DFT results

| Compound | Space group | Functional | Remark | Result |
|---|---|---|---|---|
| LuAcS3 | Pnma | r2SCAN+rVV10 | - | crystal density 7.00 g/cm^3; decomposition energy ΔEd (compound minus competing phases) 19 meV per atom |
| LiZnNiF6 | Cmm2 | r2SCAN+U | - | formation energy from the elements -2.40 eV per atom |
| KNbSe2 | P63/mmc | r²SCAN | - | crystal density 5.25 g/cm^3; decomposition energy ΔEd (compound minus competing phases) 28 meV per atom; cohesive energy (E_coh) 4.27 eV per atom |
| K5BiO5 | C2/m | r²SCAN | - | crystal density 3.89 g/cm^3; cohesive energy (E_coh) 3.22 eV per atom |
| CePt2B2 | Fddd | r²SCAN | the magnetic order is undecided | largest site-resolved magnetic moment 0.95 Bohr magnetons; saturation magnetic polarisation Js 0.00 T; magnitude of the spin polarization at the Fermi level 0.0 %; min(E_non-FM) − EFM -2 meV per magnetic atom |
| NaSr2Zn2N3 | I4/mmm | r²SCAN | - | magnetization M 0.01 μB per atom |
| Li2Ti2WOF14 | Cc | HSE | - | calculated E_gap 4.86 eV |
| TiMoAl | P63/mmc | r²SCAN | - | average volume per atom 15.6 Å3/atom |
| antifluorite K2O | - | an optimally tuned hybrid | - | calculated E_gap 4.33 eV |
| SrCaSi2N4 | P21 | r²SCAN | - | crystal density 3.74 g/cm^3; decomposition energy ΔEd (compound minus competing phases) 18 meV per atom; cohesive energy (E_coh) 5.44 eV per atom |
| LuRhZn | Pnma | r²SCAN | - | average volume per atom 17.8 Å3/atom |
| TiTaTe4 | P2/m | r2SCAN+rVV10 | - | average volume per atom 28.0 Å3/atom |
| KSb2 | C2/m | HSEsol | - | formation energy from the elements -0.34 eV per atom |
| Cs3FeF6 | Fm-3m | r2SCAN+U | - | average volume per atom 21.3 Å3/atom |
| ScIrGe | Pnma | r²SCAN | - | crystal density 10.30 g/cm^3; decomposition energy ΔEd (compound minus competing phases) -71 meV per atom; cohesive energy (E_coh) 6.05 eV per atom; density of states at the Fermi level 0.24 per eV per atom |
| SrPdF6 | R-3 | r2SCAN+rVV10 | - | crystal density 4.40 g/cm^3; decomposition energy ΔEd (compound minus competing phases) 58 meV per atom; cohesive energy (E_coh) 4.03 eV per atom |